1. OH-terminated m-HfO2(-111) (terminal OH: 2.3 nm⁻², bridging OH: 2.3 nm⁻²), surface Hf atom (bonded to 6 O, and to Ru of the adsorbate; 1.9 Å below the adsorbate-free surface's top heavy atom) beside the adsorbed product of the step O-H* + RuCp2 → O-Ru(C5H5)* + CpH, adsorbate coverage of 0.76 per nm²: r²SCAN+rVV10 (remark: the product may have lower forms) d_min(Hf–O) 2.00 angstrom, largest bonded Hf–O distance 2.21 angstrom, substrate–adsorbate bond distance d(Hf–Ru) 2.83 angstrom